DFT results

Q: What does HSE06 hybrid DFT give for CoHPO3·H2O (Pca2_1)?
A: The calculated band gap is 4.59 eV.

Q: What does HSE06 hybrid DFT give for CsLiPuCl6 (P-31c)?
A: The calculated band gap is 2.88 eV.

Q: What does HSE06 hybrid DFT give for RbPbTbCl6 (P-31c) (remark: 4f levels left out)?
A: The calculated band gap is 5.61 eV.

Q: What does HSE06 hybrid DFT give for C8H13Br2NO4 (P21)?
A: The calculated band gap is 4.58 eV.

Task: estimate the HSE06 hybrid DFT result for LiZnInF6 (P4_2nm).
Answer: calculated band gap 6.54 eV

Q: What does HSE06 hybrid DFT give for Li4PaS4 (C2/m)?
A: The calculated band gap is 2.46 eV.

Q: What does r2SCAN meta-GGA give for CuAu4Zn4 (I4/mmm)?
A: The calculated band gap is 0.00 eV.

Q: What does r2SCAN+rVV10 give for C14H13N3O7 (P-1)?
A: The calculated band gap is 2.24 eV.

Task: estimate the HSE06 hybrid DFT result for Cu2SiP2 (I-42d).
Answer: calculated band gap 0.00 eV

Task: estimate the r2SCAN meta-GGA result for Pd4Pt3Zn (C2/m).
Answer: calculated band gap 0.00 eV

Q: What does r2SCAN meta-GGA give for Ba8Pd3Pt2 (C2/m)?
A: The calculated band gap is 0.00 eV.

Q: What does r2SCAN meta-GGA give for TbRuSi (Pnma) (remark: 4f levels left out)?
A: The calculated band gap is 0.00 eV.

Task: estimate the GW (G₀W₀@r2SCAN) result for CsSbO(OH)4 (P-1).
Answer: calculated band gap 6.74 eV

Task: estimate the HSE06 hybrid DFT result for TlZnF6 (R-3).
Answer: calculated band gap 0.00 eV

Task: estimate the HSE06 hybrid DFT result for Cu2NiSiO5 (C2/m).
Answer: calculated band gap 3.55 eV

Q: What does r2SCAN meta-GGA give for K3Lu(PO4)2 (P-3)?
A: The calculated band gap is 5.82 eV.